Computed values

Crystal; Space group; Case; Method; Result
Hg2SSe4Zn3; #160; ε_biax = +3.6% in the (11-20) plane, all other strains zero; r2SCAN meta-GGA; "E_strained − E_unstrained 25.92 meV/atom; average of the two in-plane principal stresses (tension taken as positive) 4.326 GPa"
YScIn2N4; I4/mmm; at 4 GPa; HSE06 hybrid DFT; calculated E_g 1.10 eV